Simulation summary

[PBEsol] Zn3Al2Sn3N8 (Pm, #6), point defect Zn_i⁰, 32-atom supercell, referenced to the pure elements: formation enthalpy = 0.65 eV
[MACE-MPA-0 (machine-learned potential)] Ag5Sn (Cmmm, #65): lowest q = 0 optical phonon frequency ν_opt (minus sign if imaginary) = 68.29 cm⁻¹